According to PBEsol+DMFT, D022 Pt3V [I4/mmm] (+1.5% equibiaxial strain in (100)) has a long-time d-shell moment in the paramagnet (maximum over sites) of 0.675 Bohr magnetons, a maximum short-time (τ = 0) d-shell moment of 1.989 Bohr magnetons and a quasiparticle mass renormalization of 1.421.
At the PBEsol+DMFT level, Rh2SrBa3O9 [P-3m1] (at 6 GPa) shows a long-time d-shell moment in the paramagnet (maximum over sites) of 1.108 Bohr magnetons and a maximum short-time (τ = 0) d-shell moment of 1.765 Bohr magnetons.